Computed values

C6H8N2O2 [P21/c], at a pressure of 3 GPa / HSE06+D3(BJ) / computed band gap 3.04 eV
Mg2Cd3S5 [I-4m2] / HSE / computed band gap 2.90 eV
CO (carbon monoxide) [Pnma], at a pressure of 2 GPa / DD-r2SCANH / computed band gap 10.23 eV
NbSeSH [R3m], uniaxial strain ∥ [11-20]: -4.5%, transverse dimensions constant / AM05 / computed band gap 1.42 eV
AuScSr2O6 [Fm-3m], at a pressure of 9 GPa / PBEsol0 / computed band gap 4.20 eV
Re2Y2CSi2 [C2/m], at a pressure of 12 GPa / r²SCAN / computed band gap 0.00 eV
Mo3TaS2Se4Te2 [P3m1] / HSE06+D3(BJ) / computed band gap 0.00 eV
Ru3Mo2W3 [Pm], at a pressure of 20 GPa / TM / computed band gap 0.00 eV
CaSeO3 (calcium selenite) [P21/c] / GW (G0W0 from PBEsol) / computed band gap 6.29 eV
CdHg3Te4 [I-42m], -1% biaxial strain in the (100) plane / GGA-PBEsol / computed band gap 0.00 eV
HgZn5Se3Te3 [P3m1], at a pressure of 1 GPa / DFT-LDA / computed band gap 0.22 eV
Ta3WO6 [R3] / GGA-PBEsol / computed band gap 0.00 eV
BaCoNi3O8 [R-3m], on the lattice of CaCoNi3O8 / HSE / computed band gap 0.00 eV
FeMn [Cmmm], under biaxial strain of +2.4% in the (010) plane, other dimensions fixed / HSE12s / computed band gap 0.00 eV
Mg2Hg4SSe5 [P3m1] / HSE / computed band gap 0.45 eV
Sr2CaPBi [P4/mmm] / HSEsol / computed band gap 0.24 eV